Computed values

According to HSE06@PBE, the (11-20) wurtzite boron nitride surface (5.1 Å film) has an ionization potential of 7.48 eV.